First-principles data

Compound	Space group	System	Functional	Result
orthorhombic InScTe3	Cmc21	-1.5% uniaxial deformation along [100]	M08-HX	calculated Eg^dir 3.704 eV
hexagonal ordered ZrIrGa0.5Al0.5	P-6m2	-	rMGGAC	density of electronic states g(E) within roughly 0.2 eV on either side of the Fermi level 0.602 states/eV per atom
rhombohedral PrRbSe2	R-3m	under 0.5 GPa	DFT-HSE06	net spin moment 0.50 μ_B/atom
rhombohedral CuNb8Ni3Pt12	R-3m	-	DFT-PBEsol	volume per atom 15.3 Å³/atom
monoclinic CrFe3Li4O8	P2/m	-2.4% biaxial strain in (001), no Poisson relaxation	DFT-r2SCAN	avg. NN distance rNN 2.017 angstrom; shortest Li–X distance (X in the first shell) 2.074 angstrom; maximum distance from Li to its first-shell neighbors 2.107 angstrom
PdN2F14	I4/m	-	HSE06+D3	calculated energy band gap 4.77 eV
hexagonal AlFePt	P63/mmc	-	DFT-PBEsol	net spin moment 0.87 μ_B/atom
chalcopyrite cadmium germanium arsenide	-	-	LAK	volume per atom 26.8 Å³/atom